First-principles data

ordered MgSn0.5Si0.5O3 (space group R3), neutral O self-interstitial, 40-atom host supercell | PBEsol | maximum host-atom displacement Δr_max: 0.696 Å
WO3 (space group P-1), neutral O vacancy (site 1 of 12), 32-atom host supercell | PBE | maximum host-atom displacement Δr_max: 0.400 Å
ordered W0.5Mo0.5Te2 (space group P2_1/m), neutral H in an interstitial position, 24-atom host supercell | PBE+D3(BJ) | maximum host-atom displacement Δr_max: 0.161 Å
ordered Sn0.5Si2Ge1.5C (space group Cm), neutral Si vacancy (site 3 of 4), 30-atom host supercell | r2SCAN | maximum host-atom displacement Δr_max: 0.363 Å
Hg2Cd5SeTe6 (space group Imm2), neutral Cd self-interstitial, 28-atom host supercell | r2SCAN | maximum host-atom displacement Δr_max: 1.663 Å
rutile-type NiF2, neutral H in an interstitial position, 24-atom host supercell | PBEsol | maximum host-atom displacement Δr_max: 0.510 Å
Te11Se (space group P1), neutral O in an interstitial position, 36-atom host supercell | PBEsol | maximum host-atom displacement Δr_max: 0.426 Å
Sr2H2ClBr (space group P4mm), neutral Br self-interstitial, 24-atom host supercell | PBEsol | maximum host-atom displacement Δr_max: 2.824 Å
HfSiSe (space group P4/nmm), neutral H in an interstitial position, 24-atom host supercell | PBE | maximum host-atom displacement Δr_max: 0.157 Å
Ni23B6 (space group Fm-3m), neutral Ni interstitial, 29-atom cell | PBE | maximum host-atom displacement Δr_max: 0.133 Å
MoO3 (space group Pm-3m), neutral Cu interstitial, 32-atom cell | PBEsol | maximum host-atom displacement Δr_max: 0.040 Å
ordered In0.5Al0.5N (space group I-42d), neutral Cu in an interstitial position, 32-atom host supercell | PBEsol | maximum host-atom displacement Δr_max: 0.241 Å